{"formula": "heavily doped AlAs (F-43m) with 3.12% substitution of Al by Ge ([Ge] = 6.8×10²⁰ cm⁻³)", "case": "periodic array of neutral dopants, at the undoped r2SCAN lattice, no spin-orbit coupling", "xc": "HSE06 on r2SCAN geometries", "remark": "not checked against measurements", "calculated majority-channel Ge s gap-level centroid, E − E_VBM [eV]": 1.78, "calculated bottom of the majority-spin Ge s level in the gap above the valence band edge [eV]": 1.78, "calculated top of the majority-spin Ge s level in the gap above the valence band edge [eV]": 1.78, "fractional occupation of the majority-spin Ge s level within the gap [%]": 100, "fraction on the germanium atom of the majority-spin Ge s level in the gap [%]": 31}
{"formula": "2H-phase MoTe₂ (P63/mmc) with 2.08% I-for-Te substitution (dopant concentration 5.4×10²⁰ cm⁻³)", "case": "bulk layered crystal, periodic array of neutral dopants, at the undoped r2SCAN+rVV10 lattice, no spin-orbit coupling", "xc": "TASK on r2SCAN+rVV10 geometries", "remark": "not checked against measurements", "VBM shift upon doping, with host-core alignment [eV]": -0.018, "band-unfolding weight of the VBM state [%]": 99, "I contribution to the valence band maximum [%]": 0.1, "spin splitting at the top of the valence band (E_minority − E_majority) [eV]": 0.038}
{"formula": "a-InGaZnO (In:Ga:Zn = 2:1:3)", "case": "O atom (bonded to 2 In and 1 Zn; 3.79 Å from the defect) at interstitial H (charge -1; as a hydroxyl; nearest metals Zn at 2.4 Å, Zn at 2.5 Å, Ga at 2.5 Å, In at 2.8 Å and Ga at 3.0 Å)", "xc": "r2SCAN", "remark": "not checked against measurements; a learned potential made the glass; metals trap two of the electrons, and in HSE06 such forms are almost never as stable as charge +1; includes a lasting rearrangement of the glass; without the cell's charged background, about 0.2 eV higher per unit of positive charge; with the core hole its sign may differ", "O 1s XPS binding energy shift (initial-state approximation) referenced to the mean of all O sites in the defect-free film [eV]": -0.75, "O 1s binding energy shift in the initial-state approximation, relative to the same atom without the defect [eV]": 0.01}
{"formula": "rhombohedral bismuth selenide", "case": "Ag(Bi)", "xc": "r2SCAN+rVV10", "silver Bader net charge at a total defect charge of -1 [e]": 0.43, "silver Bader net charge at a total defect charge of -2 [e]": 0.30}
{"formula": "N on O's site with added H near the interface of amorphous HfO2 on amorphous In2O3", "case": "5.5 Å into the amorphous In2O3 from interface 1", "xc": "HSE06", "remark": "one site in one model; a metastable level; the glass itself may hold the carrier; the passivant doesn't stay bonded at the defect; its depth differs with its charge; this method missed its lab check", "(+1/0) charge transition level above the VBM of amorphous In₂O₃ [eV]": 1.32}
{"formula": "HfO₂ (orthorhombic, Pca21, polar) with 3.12% of the anions replaced by N and 3.12% by H", "case": "stress-free, Hf32O60N2H2 cell, uniform polarization reversal with the polar and spacer layers swapping roles", "xc": "r2SCAN+rVV10", "remark": "this method missed its lab check; another path to the same state is lower; real films switch at far lower fields", "intrinsic coercive field from the maximum slope of the switching path, forward [MV/cm]": 19.3, "intrinsic coercive field for backward switching, from the steepest slope of the energy path [MV/cm]": 14.4}
{"formula": "gaseous Mg(OH)(acac)", "case": "name: (acetylacetonato)(hydroxo)magnesium", "xc": "ωB97M-V without VV10//ωB97X-D3(BJ)", "permanent dipole moment [D]": 4.16}
{"formula": "monoclinic HfO2", "sg": "P21/c", "case": "Se on O's site, charge +1, spin 1/2, on the O site with 3 Hf at a mean 2.08 Å, about C1 symmetry, nucleus: O with 3 Hf at 2.08 to 2.19 Å, 2.55 Å from the atom with the most spin", "xc": "HSE06", "remark": "this charge is never the stable one", "isotropic ¹⁷O HFCC [MHz]": -13.1, "anisotropic part b of the ¹⁷O hyperfine interaction (A∥ = a_iso + 2b) [MHz]": -7.95, "¹⁷O CQ [MHz]": -1.40, "EFG asymmetry parameter η": 0.80, "Voronoi spin population of the atom [electrons]": 0.048, "PAW-sphere s spin population of the atom [electrons]": 0.002}
{"formula": "a-InGaZnO (In:Ga:Zn = 1:4:1)", "case": "O atom (bonded to 3 Ga and 1 Zn; 2.95 Å from the defect) at an O vacancy (charge 0; the missing O was bonded to 2 Ga; nearest metals Ga at 1.7 Å, Ga at 1.7 Å, Zn at 2.7 Å, Ga at 2.9 Å and Zn at 3.1 Å)", "xc": "r2SCAN", "remark": "such values missed their lab check; a learned potential made the glass; the sign means little, as η is near 1", "nuclear quadrupole coupling constant C_Q of ¹⁷O [MHz]": 1.74, "EFG asymmetry parameter η": 0.91}
{"formula": "amorphous In-Ga oxide (In:Ga = 1:2)", "case": "Ga atom (bonded to 5 O; 3.66 Å from the defect) at an O vacancy holding one H (charge -1; as H on metal; the missing O was bonded to 3 In and 1 Ga; nearest metals Ga at 1.8 Å, In at 2.2 Å, In at 2.4 Å, In at 2.7 Å and Ga at 2.8 Å)", "xc": "HSE06 on r2SCAN geometries", "remark": "such values missed their lab check; a learned potential made the glass; metals trap two of the electrons, and in HSE06 such forms are almost never as stable as charge +1; includes a lasting rearrangement of the glass; the sign means little, as η is near 1", "NQCC C_Q for Ga-71 [MHz]": 8.6}
{"formula": "gas-phase reaction Fe(Me-amd)3 + H2O → Fe(OH)(Me-amd)2 + HMe-amd", "case": "Me-amd: N,N'-dimethylacetamidinato", "xc": "transition-state theory on ωB97M-V//PBE0-D3(BJ)", "remark": "not checked against measurements; the saddle lies below the separated products; a ground state's spin is unsure; the barrier from the reactants' complex may be much higher", "common logarithm of the pseudo-unimolecular rate constant in s⁻¹ at 200 °C with the co-reactant at 100 Pa": 0.6, "common logarithm of the pseudo-unimolecular rate constant in s⁻¹ at 300 °C with the co-reactant at 100 Pa": 0.8, "common logarithm of the pseudo-unimolecular rate constant in s⁻¹ at 400 °C with the co-reactant at 100 Pa": 1.0}
{"formula": "a-InGaZnO₄ with OH (reconstructed) + 1.7 HCl nm⁻²", "case": "recoil ejection of GaCl from the surface, kick along the outward normal to the group GaCl as a whole, which has 3 Ga-O bonds to the surface and whose Ga lies 1.71 Å below the highest atom, 1.16 nm² cell at 0 K", "xc": "r2SCAN molecular dynamics", "remark": "not checked against measurements; a learned potential made the glass", "estimated outward kinetic energy of the ejected GaCl(OH)₂ after a recoil of 9.543 eV [eV]": 0.77, "estimated outward kinetic energy of the ejected GaCl(OH)₂ after a recoil of 12.25 eV [eV]": 3.47}
{"formula": "WO2Cl2 adsorbed on Si-terminated tetragonal WSi2(112) precovered with 14.5 Si per nm²", "case": "1.24 nm² cell", "xc": "RPBE//rev-vdW-DF2", "remark": "the same calculation in rev-vdW-DF2 missed its lab check on clean surfaces; the surface itself rearranges; it may split as it lands; the search may have missed a lower arrangement of the layer", "weakening of adsorption relative to the clean surface (positive if weaker) [eV]": 0.35}
{"formula": "monoclinic gallium oxide", "case": "P(O), on the O site with 4 Ga neighbours at a mean 2.01 Å, net spin 0 μB at charge +5 and 1 μB at charge +4", "xc": "HISS + one-dimensional multiphonon theory with HSE06 coupling", "remark": "it has rearranged away from the named sites; the same atoms are lower as another defect; one charge is never the lowest (negative U); an unsure charge correction; from an extrapolated curve; near or past the s-wave limit, so it only shows fast capture; such values missed their lab check badly, and real capture can be far faster", "σn (direct multiphonon, 300 K, q = +5) [cm²]": 4e-13}
{"formula": "amorphous-phase HfAl₂O₅", "case": "reaction Hf-O + HBr → Hf-Br + H-O of one molecule with one Hf-O bond, at one 2.11 Å bond picked for a low transition state, with the attacked Hf bonded to 7 O, and the leaving O to 3 Hf and 1 Al at angles of 93°, 105° and 150° to the bond, in the product", "xc": "r2SCAN+rVV10", "remark": "a learned potential made the glass; other bonds change too; the molecule falls apart with no barrier; the attacked bond doesn't fully break", "Hf(attacked)–O(leaving) distance [Å]": 2.24, "interatomic distance from the attacked Hf center to the Br of the reacting molecule [Å]": 2.85, "r(Br_mol···H_transferred) [Å]": 2.05, "distance between the leaving O and the transferred H [Å]": 0.99}
{"formula": "an interstitial O2 molecule in amorphous In-Ga-Zn oxide (In:Ga:Zn = 1:3:6)", "case": "mean over sites beside voids", "xc": "DD-PBE0 + transition-state theory with r2SCAN prefactors", "remark": "a learned potential made the glass; not checked against measurements; only 4 of 8 sites gave a value; it may sooner change its charge at most sites; a lower hop is often missed; one hop doesn't show how mobile it is", "log₁₀(k/s⁻¹) of the lowest-barrier O₂ migration hop at 100 °C, q = 0": -15.1, "log₁₀(k/s⁻¹) of the lowest-barrier O₂ migration hop at 250 °C, q = 0": -7.5, "log₁₀(k/s⁻¹) of the lowest-barrier O₂ migration hop at 400 °C, q = 0": -3.3}
{"formula": "bcc W Σ5 (210)[001] symmetrical tilt grain boundary containing Cl", "case": "1.11 solute atoms per nm²", "xc": "r2SCAN", "remark": "this method missed its lab check", "most negative segregation energy among the sites, from the most stable site in bulk W (negative = attractive) [eV]": -3.38}
{"formula": "H adatom on free-standing monolayer TiS₃", "xc": "rev-vdW-DF2", "remark": "depends on the cell's size; a carrier spreads over the cell; the same atoms are lower as another defect; not checked against measurements", "binding energy of the free neutral atom to the sheet (positive if bound) [eV]": 1.73}
{"formula": "clean rutile TiO₂(110) surface", "case": "surface O atom (bonded to 2 Ti, and to Ti of the adsorbate; level with the adsorbate-free surface's top heavy atom; one of 2 alike) beside the adsorbed product of the step TiCl4 → TiCl3* + Cl*, coverage 0.87 per nm²", "xc": "PBEsol ΔSCF on r2SCAN+rVV10 geometries", "remark": "its lab check passed, but had no case like this; the product may have lower forms", "EB(O 1s) (adsorbate-free surface E_vac = 0, calibrated to one experimental line) [eV]": 536.01, "O 1s chemical shift referenced to the substrate's own O 1s line [eV]": -0.11}
{"formula": "monoclinic HfO₂(010) sandwiched between TiN(001) electrodes with an excess of 7.5 O atoms/nm²", "case": "O atom (bonded to 2 Ti at 1.92 to 1.94 Å and 1 Hf at 2.10 Å; bonded to the added Ti; 2.0 Å into the monoclinic HfO2(010) from the electrode's outer plane) at Ti on Hf's site (2.9 Å into the monoclinic HfO2(010) from the electrode's outer plane) in a stack", "xc": "LAK ΔSCF on r2SCAN geometries", "remark": "atoms' shifts narrowly missed their lab check; one small model of the interface; the shift's zero is unsure by a few tenths of an eV", "binding-energy shift of the O 1s photoelectron line from its mean position in defect-free m-HfO₂(010) at 3–5.5 Å from the metal [eV]": -0.68}
{"formula": "fluorinated α-Al2O3(0001), with 10.2 F per nm²", "case": "ligand transfer F* + HCOOH → HCOO* + HF, which hands HCOO to a top Al atom (originally bonded to 2 O and 2 F), 1.37 nm² cell", "xc": "RPBE//r2SCAN+rVV10", "remark": "not checked against measurements; the starting site has a lower form", "ΔE_ads before reaction (negative if bound) [eV]": -0.87, "ΔE (separated reactants → separated products) [eV]": 0.25, "E(adsorbed products) − E(separated reactants) [eV]": -0.07, "ΔE_des of the gaseous product [eV]": 0.32}
{"formula": "β-Si3N4(0001) with 6.0 F and 6.0 NH per nm²", "case": "etch step (*N)2SiF2 + FNO(g) → (*N)SiF3 + *N(NO) (FNO breaking the Si-N back bond; once the site has reacted with 1 HF; the site also has a dative bond to *NH2), 1.50 nm² cell", "xc": "RPBE//r2SCAN+rVV10", "remark": "not checked against measurements; other bonds change too", "product energy relative to the separated reactants at the best site found [eV]": -0.08}
{"formula": "excess carbon atom in a-Ta₄N", "case": "in one cell, at the most stable site, with nearby atoms Ta 2.14, Ta 2.16, Ta 2.21, Ta 2.24, Ta 2.27, Ta 2.30 Å away", "xc": "r2SCAN", "remark": "a learned potential made the glass", "Bader effective charge of C [e]": -1.87, "estimated carbon partial volume v_C [Å3]": 4.1, "maximum host-atom displacement (Ta atom) [Å]": 0.71}
{"formula": "HfO₂/SiO₂/Si₀.₅Ge₀.₅(001) (channel strained to Si)", "case": "O atom (bonded to 1 Si at 1.71 Å and 3 Hf at 2.26 to 2.33 Å; 2.0 Å into the amorphous HfO2 from the SiO2/HfO2 interface nearest the channel's upper face) in a stack", "xc": "HSE06 ΔSCF", "remark": "atoms' shifts narrowly missed their lab check; one small model of the interface; the alloy is an ordered stand-in; includes this model's interface dipole", "O 1s core-level shift relative to the mean binding energy inside the amorphous SiO₂ on the channel's top face [eV]": -0.28}